Simulation summary

ZrCu$_{2}$K$_{2}$S$_{4}$ in P4$_{2}$/mcm | GGA-PBE | net magnetization: 0.00 μB per atom
HgF$_{4}$ in P2$_{1}$/c | optB86b-vdW | V/N: 14.4 Å³/atom